{"compound": "reaction Al(CH3CH(CH2)CH3)3Cl* + Ti(CH3)Cl2* → Al(CH3CH(CH2)CH3)2Cl* + Ti(CH3CH(CH2)CH3)(CH3)Cl2* on Al-terminated γ-TiAl(110)", "method": "rev-vdW-DF2", "remark": "this method puts whole depositions too far uphill", "ΔE_rxn (species adsorbed separately) [eV]": -0.61}
{"compound": "polar orthorhombic (Pca21) ZrO2 with Al on 6.25% of the cation sites and Ta on 6.25% of the cation sites", "system": "stress-free, one quasi-random Zr28Al2Ta2O64 cell, uniform polarization reversal with oxygen crossing the cation planes, through Pbcm", "method": "LDA", "remark": "the same calculation in r2SCAN+rVV10 missed its lab check; real films switch at far lower fields", "intrinsic coercive field from max. dE/dP along the path, forward switching [MV/cm]": 14.0, "ideal coercive field from the steepest point of the switching energy profile, backward [MV/cm]": 14.3}
{"compound": "cubic rocksalt (B1) ZnO with 33.3% magnesium substitution on the cation sublattice", "system": "cell and ions relaxed to zero stress, single Zn₃₂Mg₁₆O₄₈ SQS cell", "method": "r²SCAN+rVV10", "effective coordination number of Zn": 6.0, "average bond length of Zn [Å]": 2.125, "effective coordination number of Mg": 6.0, "average bond length of Mg [Å]": 2.103, "effective coordination number of O": 6.0, "average bond length of O [Å]": 2.117}
{"compound": "the aqueous conversion of [RuO2F3(H2O)]⁻ (distorted octahedral, triplet) to [RuO2F3]⁻ (trigonal bipyramidal, singlet)", "system": "balanced by liquid water", "method": "r²SCAN-D4/SMD//B3LYP-D4 with no outer waters", "remark": "not checked against measurements", "standard Gibbs energy difference (products − reactants) at 25 °C [kJ/mol]": 23.3}
{"compound": "H-covered Si(001)-2×1, with one P atom as the first atom's partner in its dimer", "system": "reaction H* + H* → H2(g) (recombinative desorption) at neighbouring atoms of two dimers in one row (Si-H and Si-H), no H on P, 2.36 nm² cell", "method": "transition-state theory on RPBE//r²SCAN+rVV10", "remark": "r2SCAN+rVV10 missed its lab check on barriers", "log₁₀ of the first-order rate constant for barrier crossing at 400 °C, in s⁻¹": -1.4, "log₁₀ of the first-order rate constant for barrier crossing at 600 °C, in s⁻¹": 2.2, "log₁₀ of the first-order rate constant for barrier crossing at 800 °C, in s⁻¹": 4.5, "log₁₀ of the first-order rate constant for barrier crossing at 1000 °C, in s⁻¹": 6.0}
{"compound": "AlOF in the amorphous phase", "system": "top Al atom (originally bonded to 4 F and 2 O) carrying 2 OCH3 (the surface has 2 F fewer), 1.39 nm² supercell with the surface rebuilt", "method": "r²SCAN+rVV10", "remark": "one site of one small amorphous model", "Bader net atomic charge (NAC) of Al [e]": 2.61, "total ligand charge by Bader partitioning [e]": -1.71, "distance the Al atom is displaced outwards [Å]": -0.12, "shortest bond length between the Al atom and the surface [Å]": 1.82, "number of surface atoms still bonded to the Al atom": 3}
{"compound": "H loss from cyclo[CH(CH₂CH₃)CH₂CH₂CH₂CH₂]* to the surface, giving cyclo[C(CH₂CH₃)CH₂CH₂CH₂CH₂]* + H*, on Ni(111)", "method": "harmonic transition-state theory on RPBE//rev-vdW-DF2", "remark": "the reactant is unbound in this method, so this means little", "log10(kf/s⁻¹) at 200 °C": -1.1, "log10(kf/s⁻¹) at 300 °C": 1.2, "log10(kf/s⁻¹) at 400 °C": 2.9}
{"compound": "zinc blende gallium arsenide", "system": "Asᵢ, charge 0, spin 1/2, about Cs symmetry, nucleus: As with 4 Ga at 2.44 to 2.48 Å, 3.24 Å from the atom with the most spin, mean of 2 alike", "method": "HSE06", "remark": "the isotropic part lacks core polarization; in a test radical the isotropic part was over 25% off the all-electron value", "⁷⁵As isotropic hyperfine coupling constant a_iso [MHz]": 133, "axial component T of the As-75 hyperfine tensor (A∥ = a_iso + 2T) [MHz]": 10.8}
{"compound": "clean NiSi(010) (Pnma setting, b the shortest axis)", "system": "C atom (bonded to 3 H and C; one of 2 alike) of intact adsorbed HNEt2, adsorbed at an areal density of 0.89/nm²", "method": "r²SCAN ΔSCF on r²SCAN+rVV10 geometries", "remark": "not checked against measurements; the thin slab distorts; the surface is metastable, as it has a lower form; the hole is probably overscreened in this small cell", "core-level C 1s binding-energy shift (relative to C bonded to 3 H and C in gaseous HNEt2, after adding the adsorbate-free surface's work function) [eV]": -0.38, "final-state (screening) part of the C 1s shift (relative to C bonded to 3 H and C in gaseous HNEt2, after adding the adsorbate-free surface's work function) [eV]": -2.04}
{"compound": "cubic ruthenium aluminide (RuAl)", "space_group": "#221", "system": "O substituting for Al in an off-center position", "method": "PBEsol", "remark": "not checked against measurements; it's magnetic in only some functionals", "formation energy relative to the most stable O site in the extreme Ru-rich limit, where a native defect has zero formation energy [eV]": 1.60, "formation energy relative to the most stable O site in the extreme Al-rich limit, where a native defect has zero formation energy [eV]": 2.73, "formation energy relative to the most stable O site, at the midpoint of the chemical potential range [eV]": 2.17}
{"compound": "MoOCl4 adsorbed on Si(100)-(2×1), with one Cl on each dimer atom", "system": "coverage 0.85 per nm², intact", "method": "rev-vdW-DF2//r²SCAN+rVV10", "remark": "not checked against measurements; the gap nearly closes, so it's sensitive to the cell and method", "adsorption energy (negative if bound) [eV]": -0.40}
{"compound": "tetragonal molybdenum disilicide (MoSi₂)", "space_group": "#139", "system": "(101) surface plane, outer planes as cut: Si/Si/Mo/Si at depths of 0.0/1.0/2.0/3.0 Å, axes: 3.2 × 3.2 × 7.9 Å", "method": "rev-vdW-DF2", "remark": "not checked against measurements", "surface energy (at mid-range chemical potentials) [J m⁻²]": 2.8, "surface energy (Si-poor limit) [J m⁻²]": 3.1, "surface energy (Si-rich limit) [J m⁻²]": 2.5}
{"compound": "amorphous WO3 with 4.1 OH per nm² (a model of tungsten's native oxide)", "system": "tricarbonyl(trimethylenemethane)ruthenium adsorbed on a full inhibitor layer of (dimethylamino)trimethylsilane (bound by SiMe3(NMe2) + H* → SiC3H9* + C2H7N; 2.7 per nm²), 1.46 nm² cell, gas at 10 Pa", "method": "transition-state theory on r²SCAN+rVV10", "remark": "not checked against measurements; one patch of a glass that a learned potential made; with estimated vibrations", "log₁₀ of the equilibrium fractional surface coverage of the undissociated molecule at 250 °C, reactions excluded": -9.9}
{"compound": "hydroxylated monoclinic HfO₂(-111) surface (2.3 terminal OH/nm², 2.3 bridging OH/nm²)", "system": "Hf atom (in C6H16HfN2; bonded to 2 N, and to 3 O of the surface) of the adsorbed product of the step O-H* + O-Hf(NEtMe)3* → (O)2Hf(NEtMe)2* + HNEtMe (earlier: Hf(NEtMe)4 binds at O-H and loses NEtMe as HNEtMe), adsorbed at an areal density of 0.76/nm²", "method": "r²SCAN ΔSCF on r²SCAN+rVV10 geometries", "remark": "its lab check passed, but had no case like this; the product may have lower forms; less sure for a transition metal in a compound", "Hf 4f7/2 BE shift from the substrate signal [eV]": -0.76, "initial-state term of ΔEB(Hf 4f7/2) relative to the substrate line [eV]": -0.83, "core-hole screening contribution to the Hf 4f7/2 BE shift relative to the substrate signal [eV]": 0.07}
{"compound": "α-cristobalite SiO2(101) with 4.9 single silanols per nm²", "system": "band of the bend of OH bonded to Si (the lower in wavenumber of 2 such; one mode per cell) at the reacting site before the step Mo(CO)6 → Mo(CO)5* + CO, 1.6 nm² cell", "method": "r²SCAN+rVV10", "remark": "not checked against measurements", "IIR per cell (E ⊥ surface) [km/mol]": 9.9}
{"compound": "amorphous InGaZnO_x (In/Ga/Zn molar ratio 10/1/1)", "system": "O atom (bonded to 3 In; 2.62 Å from the defect) at an O vacancy holding one H (charge +1; as H on metal; the missing O was bonded to 4 In; nearest metals In at 2.1 Å, In at 2.2 Å, In at 2.3 Å, In at 2.6 Å and In at 3.5 Å)", "method": "HSE06 on r²SCAN geometries", "remark": "such values missed their lab check; a learned potential made the glass", "¹⁷O C_Q [MHz]": 5.49}
{"compound": "amorphous Al2O3 with 7.2 OH per nm²", "system": "reaction C4H10O3P* + H2 → BuPO3H2 + H* at a full inhibitor layer of butylphosphonic acid (bound by BuPO3H2 + OH* → PC4H10O3* + H2O; 5.4 per nm²), 1.11 nm² cell", "method": "optB88-vdW//r²SCAN+rVV10", "remark": "r2SCAN+rVV10 missed its lab check on layers' densities and losses; a higher saddle may lie on the way; one patch of a glass that a learned potential made; the reference surface relaxed to a lower form; the slab has a lower form", "activation barrier from the adsorbed state [eV]": 1.92, "saddle-point energy relative to the isolated reactants [eV]": 1.81}
{"compound": "amorphous Si₃N₄ with surface densities of 4.3 NH₂ and 4.3 NH per nm²", "system": "tetrakis(dimethylamido)hafnium adsorbed on a full inhibitor layer of 2,2,6,6-tetramethyl-3,5-heptanedione (enol) (bound by Hthd + NH2* → C11H19O2* + NH3; 1.7 per nm²), lateral cell area: 1.16 nm²", "method": "HSE06-D3(BJ)//r²SCAN+rVV10", "remark": "not checked against measurements; one patch of a glass that a learned potential made; the slab has a lower form", "non-dissociative adsorption energy (negative if bound) [eV]": -0.69}
{"compound": "otherwise H-terminated GaN(0001) under +3.0% in-plane strain", "system": "reaction NH2* + H* → NH3(g) (recombinative desorption) at two neighbouring top atoms (Ga-NH2 and Ga-H), H on 3 of every 4 surface atoms, 1.11 nm² slab cell", "method": "transition-state theory on r²SCAN+rVV10", "remark": "this method missed its lab check on barriers; the products lie above the transition state", "log₁₀ of the first-order rate constant for barrier crossing at 700 °C, in s⁻¹": 6.2, "log₁₀ of the first-order rate constant for barrier crossing at 900 °C, in s⁻¹": 7.3, "log₁₀ of the first-order rate constant for barrier crossing at 1100 °C, in s⁻¹": 8.1}
{"compound": "the gas-phase dissociative electron attachment e⁻ + MoCl2(OEt) → MoCl2 + OEt⁻", "method": "r²SCAN-D4//ωB97X-D3(BJ)", "remark": "not checked against measurements", "thermochemical onset at 0 K [eV]": 2.29}
{"compound": "RP-type layered perovskite Sr₂TiO₄", "system": "(001)-oriented single-domain I4/mmm film, misfit strain um = -1%, parent RP axes ordered a ≤ b, 0 K, fixed-strain boundary conditions", "method": "LDA", "remark": "the same calculation in r2SCAN+rVV10 missed its lab check", "mean static dielectric constant ε0": 40.2, "zero-frequency dielectric constant for E ⊥ film plane": 19.8, "static dielectric constant along a": 50.3, "b-axis static dielectric constant": 50.3, "static k value in the c direction": 19.8}
{"compound": "single gas-phase pair of neutral Ba and Hg atoms", "system": "lowest-lying state found, measured from the free-atom dissociation limit", "method": "scalar-relativistic PBE0", "remark": "not checked against measurements", "interaction energy at a separation of 2.6 Å [eV]": 1.352, "interaction energy at a separation of 2.8 Å [eV]": 0.762, "interaction energy at a separation of 3 Å [eV]": 0.464, "interaction energy at a separation of 3.25 Å [eV]": 0.136, "interaction energy at a separation of 3.5 Å [eV]": -0.016}
{"compound": "hexagonal molybdenum phosphide (MoP)", "space_group": "#187", "system": "isolated 4.93 nm thick (0001) slab, 31-atomic-layer slab, Mo termination on both surfaces, 300 K, current ∥ [1-100]", "method": "RPBE on rescaled r²SCAN geometries", "remark": "not checked against measurements", "ballistic conductance per unit width at E − EF = -0.2 eV [G₀/nm]": 37.5, "ballistic conductance per unit width at E − EF = -0.1 eV [G₀/nm]": 37.9, "ballistic conductance per unit width at E − EF = +0.1 eV [G₀/nm]": 35.7, "ballistic conductance per unit width at E − EF = +0.2 eV [G₀/nm]": 35.1}
{"compound": "cubic tungsten (W)", "space_group": "#229", "system": "Ge substituting for W at the (112) coherent twin boundary", "method": "r2SCAN", "remark": "not checked against measurements", "segregation energy at the site closest to the fault plane (negative = bound) [eV]": -0.057, "segregation energy at the lowest-energy site near the fault (negative = bound) [eV]": -0.451}
{"compound": "clean Ge(001)-(2×1) surface, εxx = εyy = −3.0%", "system": "reaction SiHCl3(g) → SiHCl2* + Cl* (dissociative adsorption; the two halves go to the two atoms of one dimer) at whichever two nearby dimer atoms give the lowest path (bare Ge and bare Ge), 2.41 nm² slab cell", "method": "r²SCAN+rVV10", "zero-point correction to Ea from the adsorbed state [eV]": -0.02, "ΔZPE of the transition state relative to the separated reactants [eV]": -0.01, "change in zero-point energy on adsorption, before reaction [eV]": 0.01, "ZPE correction to the reaction energy, separated reactants → product [eV]": 0.01}
{"compound": "single gas-phase pair of neutral Ar and Pd atoms", "system": "lowest-lying state found, measured from the free-atom dissociation limit", "method": "scalar-relativistic Hartree-Fock", "remark": "not checked against measurements", "interaction energy at a separation of 2 Å [eV]": 2.027, "interaction energy at a separation of 2.2 Å [eV]": 0.998, "interaction energy at a separation of 2.4 Å [eV]": 0.541}
{"compound": "H diffusion in fcc Rh (bulk)", "method": "PBEsol", "remark": "the same calculation in r2SCAN missed its lab check", "migration barrier of the interstitial H [eV]": 0.49}
{"compound": "Al(N(CH₃)₂)Cl₂ adsorbate on NiAl(110) with mixed Al/Ni termination", "method": "RPBE//rev-vdW-DF2", "remark": "the same calculation in rev-vdW-DF2 missed its lab check", "adsorption energy E_ads (negative = bound) [eV]": -0.91, "E_f [Al(s)/CH₄(g)/NH₃(g)/HCl(g)/H₂(g) references] [eV]": -0.89}
{"compound": "4H-silicon carbide", "system": "Er(Si), 4H polytype, quasicubic silicon site, -1 charge state", "method": "r2SCAN", "minimum principal value of the onsite force-constant tensor Φii of the erbium atom [eV/Å²]": 20.9, "on-site force constant of Er along the intermediate principal axis [eV/Å²]": 24.1, "maximum principal value of the onsite force-constant tensor Φii of the erbium atom [eV/Å²]": 24.1}
{"compound": "amorphous InGaZnO_x (In/Ga/Zn molar ratio 1/2/1)", "system": "O atom (bonded to 3 Ga at 1.88 to 1.98 Å), no defects, quench #1", "method": "r2SCAN", "remark": "such values missed their lab check; a learned potential made the glass", "¹⁷O C_Q [MHz]": 5.00, "electric field gradient asymmetry parameter": 0.79}
{"compound": "antiparallel two-layer stack with HfS₂ below, SnS₂ above and atomic planes ordered AbC AcB from the bottom up", "system": "stacking listed bottom to top, anions in uppercase, layers strained to a common in-plane lattice constant", "method": "HSE06-D3(BJ) on r²SCAN+rVV10 geometries", "remark": "not checked against measurements", "ΔV (top vacuum − bottom vacuum) [mV]": -1.3}
{"compound": "2H-MoS2", "space_group": "P63/mmc", "system": "Sn on S's site, with the pure elements as reservoirs", "method": "HSE06", "remark": "not checked against measurements", "defect formation energy with EF halfway between the VBM and CBM [eV]": 3.11, "favoured charge state with the Fermi energy at the middle of the band gap [e]": -1, "E_f(q = 0, EF = E_VBM) [eV]": 3.20, "E_f(q = -1, EF = E_VBM) [eV]": 3.83, "E_f(q = -2, EF = E_VBM) [eV]": 4.86}